Computed values

With r2SCAN+rVV10, we obtain for an F atom (bonded to N; one of 3 alike) of intact adsorbed NF3 on hydroxyl-covered monoclinic HfO2(001) with a bridging OH density of 7.6 × 10¹⁴ cm⁻² (at a coverage of 0.95/nm²) (remark: at best metastable, as a reacted form is lower) a d_F-N of 1.37 Å and a z coordinate relative to the highest non-hydrogen atom of the slab without adsorbate of 2.1 Å.